First-principles data

Calculations on Ga₃Mn₄Sc₂C₃ in C2/c with r²SCAN yield a product of resistivity and electron mean free path along the least favourable axis of 104 ×10⁻¹⁶ Ω m² and a spin polarisation of the current of 9 %. With r2SCAN+rVV10, we obtain for Pb4MgSe5 in R-3m a me* (DOS) of 0.72 mₑ, a conduction-band effective DOS at 300 K of 1.5e+19 cm⁻³, an energy separation to the next conduction band of 1.09 eV, a hole effective mass of 0.18 mₑ, a hole density-of-states effective mass of 0.17 mₑ and a valence band effective density of states Nv at 300 K of 1.7e+18 cm⁻³. Calculations on AlNi₃Y₃ in Cmcm with r²SCAN yield a bulk modulus of 90 GPa. Calculations on C4H4CuO6 in P21212 with r2SCAN+rVV10 yield a ⟨V_Bader⟩(Cu) of 9.3 Å3, a ⟨V_Bader⟩(H) of 3.4 Å3, a ⟨V_Bader⟩(C) of 5.3 Å3 and a ⟨V_Bader⟩(O) of 14.1 Å3.